Simulation summary

AlV₂C (P6₃/mmc), MAX-phase structure under uniaxial tensile stress along [101̄0], lateral and shear stresses relaxed to zero by DFT-r2SCAN -> V-C bond length (most elongated bond of this type) under a tensile strain of 27.5% 2.454 Å, V-C bond length (most elongated bond of this type) under a tensile strain of 30% 2.498 Å, V-C bond length (most elongated bond of this type) under a tensile strain of 32.5% 2.542 Å